compound & symmetry & system & method & remark & surface energy γ [J m-2] \\
\hline
orthorhombic Zr$_{2}$CuSi$_{4}$(001) surface & Cmcm, #63 & 5.5 Å thick & LDA & doubtful: it includes the strain energy of another functional's geometry & 2.12 \\